First-principles data

Task: estimate the HISS + transition-state theory with a kT/h prefactor result for a regular O atom near the interface of SiO2 on Si0.5Ge0.5(001) strained to Si (0.5 Å into the amorphous SiO2 from interface 2, total charge +1, reaction: H in a bond of the channel → H on the interface's O) (remark: one path at one site in one model; more than one step, with one saddle converged; not checked against measurements).
Answer: log10 of the zero-point-energy-corrected forward reaction frequency in Hz (s⁻¹) at 125 °C -6.8, log10 of the zero-point-energy-corrected forward reaction frequency in Hz (s⁻¹) at 400 °C 1.5, base-10 logarithm of the reverse rate constant (s⁻¹) including zero-point energy at 125 °C -2.0 and base-10 logarithm of the reverse rate constant (s⁻¹) including zero-point energy at 400 °C 4.3

Q: What does r²SCAN + transition-state theory with a kT/h prefactor give for vacant O site near the junction of SiO2 with the (001) surface of Si (5.9 Å into the amorphous SiO2 from interface 1, total charge 0, reaction: Si-Si + HCl → Si-Cl + H-Si) (remark: one path at one site in one model; may include a change elsewhere in the stack; not checked against measurements)?
A: The log10 of the zero-point-energy-corrected forward reaction frequency in Hz (s⁻¹) at 125 °C is -10.9, the log10 of the zero-point-energy-corrected forward reaction frequency in Hz (s⁻¹) at 400 °C is -1.0, the base-10 logarithm of the reverse rate constant (s⁻¹) including zero-point energy at 125 °C is -4.9 and the base-10 logarithm of the reverse rate constant (s⁻¹) including zero-point energy at 400 °C is 2.6.

Q: What does HSE06 + transition-state theory with a kT/h prefactor give for a regular Si-O bond near the interface of nitrided SiO2 on Si0.75Ge0.25(110) strained to Si (0.0 Å into the amorphous SiO2 from interface 1, total charge 0, reaction: among the atoms of Si-O + H2, a step that breaks H-H and forms Si-H and O-H) (remark: one path at one site in one model; a more direct path may be much lower; not checked against measurements)?
A: The log10 of the zero-point-energy-corrected forward reaction frequency in Hz (s⁻¹) at 125 °C is -8.9, the log10 of the zero-point-energy-corrected forward reaction frequency in Hz (s⁻¹) at 400 °C is 0.2, the base-10 logarithm of the reverse rate constant (s⁻¹) including zero-point energy at 125 °C is 7.1 and the base-10 logarithm of the reverse rate constant (s⁻¹) including zero-point energy at 400 °C is 9.7.